First-principles data

tetragonal sodium indium aluminum telluride (Na4In3AlTe8) in P-4 by r2SCAN+rVV10 -> enthalpy of formation -0.7 eV/atom
La3Ga2AlCr2O12 in I-42d by HSE -> calculated smallest valence-to-conduction band separation at the same k-point 4.58 eV, calculated E_g (with SOC) 4.55 eV
tetragonal zinc indium phosphide (Zn3InP3) in P4_2/nmc by r²SCAN -> volume 21 Å^3/atom
tetragonal CuGaSi2P4 in I-4, (103) face by r²SCAN (remark: may be polar) -> E_surf 1.1 J/m^2
cubic Li-Ca-Ag compound LiCaAg2 in Fm-3m by r²SCAN -> calculated E_g 0.0 eV
cubic sodium tungsten bronze (NaWO3) by r2SCAN, for the best-conducting or the mean polarisation -> lowest plasmon energy for the most conductive or the average polarisation 2.58 eV
trigonal aluminium nitride (AlN) in P3m1 by r²SCAN -> high-frequency dielectric constant ε_∞ (r2SCAN) 4.23; vs expt.: AlN (P63mc): electronic permittivity = 4.6
La3RhO7 in Cmcm by r2SCAN, harmonic -> lowest zone-center optical phonon frequency from r2SCAN (imaginary modes shown as negative) -16 cm^-1, r2SCAN frequency of the highest-lying Γ phonon before the LO-TO correction 605 cm^-1, r2SCAN frequency of the softest cell-doubling mode (imaginary shown as negative) -116 cm^-1, frequency of the most unstable phonon mode from r2SCAN (negative, or 0 if all modes are stable) -116 cm^-1, highest phonon frequency calculated with r2SCAN 617 cm^-1
cubic Mn-Fe compound Mn3Fe in Pm-3n, double counting: fixed, bands: r2scan, kelvin: 600 by r2SCAN+DMFT at 600 K with a fixed double counting, paramagnetic, with an assumed rate for phonons -> ρ(T = 600 K) calculated within DMFT 100 μΩ cm, S (DMFT, 600 K) -5 μV/K
tetragonal lithium gallium germanide (LiGa2Ge2) in I-42d by isotropic Eliashberg theory in r2SCAN -> superconducting transition temperature from isotropic Eliashberg theory 1.3 K
trigonal Cu2GeSiHI3 in P3m1 by an independent-particle absorption spectrum (r2SCAN, shifted to HSE06's gap) -> calculated absorption onset relative to the band gap 0.03 eV, Δn(589 nm) 0.027, refractive index at 589 nm 2.71
monoclinic potassium magnesium phosphide (K4MgP14) in C2/c by r²SCAN -> magnetic moment 0.0 μB/atom
Cs2CuNbTe4 in Fddd, temperature: 300 by Boltzmann equation in r2SCAN -> r²SCAN-calculated mean κ_ph at room temperature 0.41 W m-1 K-1, κ_lat along the lowest-conductivity axis (T = 300 K, BTE, r²SCAN) 0.17 W m-1 K-1, κ_L,max/κ_L,min at room temperature (r2SCAN, BTE) 4.28, average phonon linewidth-to-frequency ratio at room temperature from the Boltzmann transport equation with r2SCAN 5.99 %, wave-like tunneling fraction of the lattice thermal conductivity at room temperature from the Boltzmann transport equation with r2SCAN 22.64 %
cubic strontium lanthanum bismuth bromide (Sr15LaBi12Br4) in Im-3m by r2SCAN+rVV10 -> E_compound − E_competing phases 109 meV/atom, N(E_F) 0.61 per eV per atom
Zr2TiO3 in P-6 by r2SCAN+U -> enthalpy of formation -2.8 eV/atom
orthorhombic barium tantalum vanadium oxide (BaTaVO6) in Pmc2_1 by r2SCAN+rVV10 -> D_calc 6.65 g/cm³, E_compound − E_competing phases 78 meV/atom, cohesive energy E_c 6.63 eV/atom
monoclinic thallium copper oxide (TlCu3O2) in C2/m, temperature: 300 by HSE -> lattice thermal conductivity along the c axis at room temperature (BTE, HSE06) 0.30 W m-1 K-1
VNiAs in Pnma by r2SCAN, for the best-conducting or the mean polarisation (remark: above a zero of ε1 at 3.97 eV that is too damped to count) -> lowest plasmon energy for the most conductive or the average polarisation 21.06 eV
tetragonal Ca4N2F in P4/mmm by r2SCAN, from the Fermi surface -> mean plasma frequency 0.68 eV
cubic ScHS in P2_13 by HSE -> calculated smallest valence-to-conduction band separation at the same k-point 3.40 eV
trigonal Sc2Ge2SeS4 in P-3m1 by r²SCAN -> magnetic moment 0.0 μB/atom
KCoO2 in P4/nmm by r2SCAN+U+rVV10 -> D_calc 3.84 g/cm³, E_compound − E_competing phases -27 meV/atom; vs expt.: density = 3.65 g/cm³ (tetragonal, powder, directly measured, not X-ray density)
MgInGaTe2Se2 in R3m by r2SCAN+rVV10 -> enthalpy of formation -0.8 eV/atom
tetragonal CdGaAlSiAs4 in I-4 by r2SCANh -> calculated E_g 1.2 eV
Zn2PdAs2O8 in P-1, temperature: 300 by Boltzmann equation in PET-MAD, on a structure that the potential relaxed and DFT didn't -> off-diagonal fraction κ_OD/κ_L at room temperature (phonon Boltzmann transport, MLFF) 4.24 %, proportion of heat-carrying phonon scattering due to 4-phonon interactions at room temperature (Peierls-Boltzmann equation, machine-learning force field) 8.0 %, phonon mean free path at which the normalized cumulative κ_L reaches 0.5 (BTE with an MLFF, T = 300 K) 36.6 nm, lattice thermal conductivity along the a axis at room temperature from the Boltzmann transport equation with a machine learning interatomic potential 8.20 W m-1 K-1, lattice thermal conductivity along the b axis at room temperature from the Boltzmann transport equation with a machine-learning potential 5.54 W m-1 K-1, κ_L,c(300 K) from MLIP + phonon BTE 4.17 W m-1 K-1
monoclinic magnesium vanadium oxide (MgV6O15) in Cm by r²SCAN -> D_calc 3.55 g/cm³, E_compound − E_competing phases 52 meV/atom, cohesive energy E_c 5.84 eV/atom, N(E_F) 0.13 per eV per atom
orthorhombic yttrium zirconium oxide (Y2ZrO5) in Cmcm by r2SCAN0 -> calculated E_g 6.8 eV
tetragonal manganese germanium phosphide (MnGeP2) in I-42d, (100) face by r²SCAN -> E_surf 1.3 J/m^2
orthorhombic copper antimony ditelluride (CuSbTe2) in Pnma, temperature: 600, bands: hse06, carriers: holes, doping: 19 by AMSET without the carriers' screening of phonons (r2SCAN's bands fitted to HSE06's, with spin-orbit coupling) -> AMSET-calculated hole mobility μ_h at 600 K 15 cm²/(V s), hole drift mobility along the second-best axis at T = 600 K from AMSET 16 cm²/(V s), Fröhlich scattering fraction for holes in the impurity-free crystal at 600 K 91 %, polar optical phonon scattering rate of holes in the pure crystal at 600 K 100.2 per ps, hole mobility at p = 10¹⁹ cm⁻³ and 600 K (AMSET) 15 cm²/(V s), AMSET electrical conductivity at 600 K for a hole concentration of 10¹⁹ cm⁻³ 23 S/cm
rhombohedral Ba2PI in R-3m by HSE -> calculated smallest valence-to-conduction band separation at the same k-point 1.91 eV
tetragonal Al2PN in I-42d by r²SCAN -> high-frequency dielectric constant ε_∞ (r2SCAN) 6.72
orthorhombic Ta-Mo-Zn-Ga compound Ta2MoZnGa in Cmmm by r2SCAN+rVV10 -> enthalpy of formation -0.1 eV/atom